{"compound": "monoclinic BCrF5", "space_group": "C2/c, monoclinic", "method": "r²SCAN+U", "remark": "the magnetic order is undecided", "net spin moment [μB per atom]": 0.57}